According to DFT (r2SCAN), the neutral Fe vacancy (V_Fe) in CdFe2O4 (space group I41/amd) (28-atom supercell) has an average outward movement of the atoms coordinating the defect site of 0.281 Å and a greatest distance moved by any host atom of 0.437 Å. At the DFT (r2SCAN) level, the neutral Mg vacancy (V_Mg) (site 2 of 3) in Mg3CdZn2S6 (space group R3m) (48-atom supercell) shows an average outward movement of the atoms coordinating the defect site of 0.113 Å and a greatest distance moved by any host atom of 0.190 Å. According to DFT (r2SCAN), the neutral Ir vacancy (V_Ir) (next to 7 Hf and 4 Ir) in Hf6Ir5Rh (space group P-1) (24-atom supercell) has an average outward movement of the atoms coordinating the defect site of 0.009 Å and a greatest distance moved by any host atom of 0.247 Å. According to DFT (r2SCAN), the neutral Ge vacancy (V_Ge) in W2GeSi3 (space group P21/m) (24-atom supercell) has an average outward movement of the atoms coordinating the defect site of -0.048 Å and a greatest distance moved by any host atom of 0.149 Å. At the DFT (r2SCAN) level, a neutral La vacancy in Mg4LaCu (space group P-62m) (54-atom cell) shows an average outward movement of the atoms coordinating the defect site of -0.034 Å and a greatest distance moved by any host atom of 0.204 Å. At the DFT-PBEsol level, the neutral Te vacancy (V_Te) (site 2 of 5) in Hg6SeTe5 (space group Pm) (24-atom supercell) shows an average outward movement of the atoms coordinating the defect site of -0.090 Å and a greatest distance moved by any host atom of 1.428 Å. According to DFT (r2SCAN), the neutral Th vacancy (V_Th) in ThTa2O7 (space group P-1) (40-atom supercell) has an average outward movement of the atoms coordinating the defect site of 0.195 Å and a greatest distance moved by any host atom of 0.387 Å. At the DFT (r2SCAN) level, a neutral Ti-on-W antisite (site 1 of 3) in Hf3Ti2W3C4 (space group P3m1) (48-atom cell) shows an average outward movement of the atoms coordinating the defect site of -0.029 Å and a greatest distance moved by any host atom of 0.160 Å. At the DFT (r2SCAN) level, a neutral Al-on-Zn antisite (Al_Zn) in ZnGaAlSe3Te (space group P1) (35-atom supercell) shows an average outward movement of the atoms coordinating the defect site of -0.042 Å and a greatest distance moved by any host atom of 0.074 Å. At the DFT (r2SCAN) level, the neutral Mg vacancy (V_Mg) (14-fold site) in Mg8YAg4 (space group C2/m) (26-atom supercell) shows an average outward movement of the atoms coordinating the defect site of -0.004 Å and a greatest distance moved by any host atom of 0.174 Å. At the DFT (r2SCAN) level, the neutral Sc vacancy (V_Sc) (8-fold site) in Sc5As3 (space group P63/mcm) (48-atom supercell) shows an average outward movement of the atoms coordinating the defect site of -0.028 Å and a greatest distance moved by any host atom of 0.189 Å. According to DFT (r2SCAN), the neutral Ag vacancy (V_Ag) (site 1 of 2) in Ag2ZnCl4 (space group I-4) (35-atom supercell) has an average outward movement of the atoms coordinating the defect site of -0.028 Å and a greatest distance moved by any host atom of 0.646 Å. At the DFT (r2SCAN) level, a neutral Au-on-S antisite (3-fold site) in V2AuS4 (space group Imm2) (35-atom cell) shows an average outward movement of the atoms coordinating the defect site of 0.070 Å and a greatest distance moved by any host atom of 0.092 Å. According to DFT (r2SCAN), the neutral vanadium vacancy (Vac_V) in Hf2V3Rh (space group R-3m) (24-atom supercell) has an average outward movement of the atoms coordinating the defect site of -0.053 Å and a greatest distance moved by any host atom of 0.094 Å. At the DFT (r2SCAN) level, the neutral W vacancy (V_W) in WAl5 (space group P-1) (36-atom supercell) shows an average outward movement of the atoms coordinating the defect site of -0.011 Å and a greatest distance moved by any host atom of 0.076 Å. At the DFT (r2SCAN) level, the neutral Co vacancy (V_Co) in CoIn6 (space group P4/mmm) (28-atom supercell) shows an average outward movement of the atoms coordinating the defect site of 0.000 Å and a greatest distance moved by any host atom of 0.135 Å. At the DFT (r2SCAN) level, the neutral Pt vacancy (V_Pt) (5-fold site) in Sr2Pt3Ga4Sn (space group P-4m2) (30-atom supercell) shows an average outward movement of the atoms coordinating the defect site of -0.045 Å and a greatest distance moved by any host atom of 0.379 Å. At the r2SCAN+rVV10 level, the neutral Mo vacancy (Vac_Mo) (site 2 of 3) in Mo3VSeTe7 (space group P3m1) (36-atom supercell) shows an average outward movement of the atoms coordinating the defect site of -0.058 Å and a greatest distance moved by any host atom of 0.072 Å. At the r2SCAN+rVV10 level, a neutral Sn vacancy (5-fold site) in SnCl2 (space group C2/m) (27-atom cell) shows an average outward movement of the atoms coordinating the defect site of 0.046 Å and a greatest distance moved by any host atom of 0.861 Å. According to DFT (r2SCAN), the neutral Ca vacancy (V_Ca) in CaZrF6 (space group Cmme) (32-atom supercell) has an average outward movement of the atoms coordinating the defect site of -0.047 Å and a greatest distance moved by any host atom of 0.366 Å. According to DFT (r2SCAN), a neutral Se vacancy (site 6 of 6) in Cd5ZnSe6 (space group P3m1) (36-atom cell) has an average outward movement of the atoms coordinating the defect site of 0.053 Å and a greatest distance moved by any host atom of 0.894 Å. According to DFT (r2SCAN), the neutral O vacancy (V_O) (2-fold site) in SrSnP2O8 (space group P-3) (36-atom supercell) has an average outward movement of the atoms coordinating the defect site of -0.366 Å and a greatest distance moved by any host atom of 0.728 Å. According to DFT (r2SCAN), a neutral Sc-on-Al antisite (Sc_Al) in ScGa2AlN4 (space group P-4m2) (32-atom supercell) has an average outward movement of the atoms coordinating the defect site of 0.147 Å and a greatest distance moved by any host atom of 0.150 Å. At the DFT (r2SCAN) level, a neutral Al-on-In antisite (Al_In) in Sc3In2AlN6 (space group P-3m1) (36-atom supercell) shows an average outward movement of the atoms coordinating the defect site of -0.144 Å and a greatest distance moved by any host atom of 0.145 Å. At the DFT (r2SCAN) level, the neutral Ru vacancy (V_Ru) (site 4 of 4) in Nb3Ru7Ir2 (space group P-4m2) (48-atom supercell) shows an average outward movement of the atoms coordinating the defect site of -0.016 Å and a greatest distance moved by any host atom of 0.042 Å. According to DFT (r2SCAN), a neutral Zr-on-Zn antisite in ZrCu2Zn (space group Fm-3m) (32-atom cell) has an average outward movement of the atoms coordinating the defect site of 0.028 Å and a greatest distance moved by any host atom of 0.073 Å. According to DFT (r2SCAN), a neutral Ti-on-Mg antisite (Ti_Mg) in MgTiFe4 (space group F-43m) (24-atom supercell) (remark: doubtful) has an average outward movement of the atoms coordinating the defect site of -0.007 Å and a greatest distance moved by any host atom of 0.011 Å. According to DFT-PBEsol, a neutral Cr-on-Ir antisite (Cr_Ir) (site 1 of 2) in CrIr2Rh (space group I-4m2) (32-atom supercell) (remark: doubtful) has an average outward movement of the atoms coordinating the defect site of -0.022 Å and a greatest distance moved by any host atom of 0.039 Å. At the DFT-PBEsol level, the neutral Se vacancy (V_Se) (site 2 of 2) in Ge8SSe2Te5 (space group P1) (48-atom supercell) shows an average outward movement of the atoms coordinating the defect site of -0.311 Å and a greatest distance moved by any host atom of 1.052 Å. According to DFT (r2SCAN), a neutral P-on-As antisite (P_As) (site 1 of 2) in Ga7PAs2Sb4 (space group Imm2) (28-atom supercell) has an average outward movement of the atoms coordinating the defect site of -0.063 Å and a greatest distance moved by any host atom of 0.069 Å. At the DFT (r2SCAN) level, a neutral Fe-on-Mn antisite (next to 4 Fe and 8 Mn) in CrMn5Fe2 (space group I4/mmm) (32-atom cell) (remark: doubtful: the cell may not be fully relaxed) shows an average outward movement of the atoms coordinating the defect site of -0.019 Å and a greatest distance moved by any host atom of 0.047 Å. According to DFT (r2SCAN), the neutral N vacancy (V_N) (site 1 of 2) in Hf4CN3 (space group P4/mmm) (32-atom supercell) has an average outward movement of the atoms coordinating the defect site of 0.010 Å and a greatest distance moved by any host atom of 0.026 Å.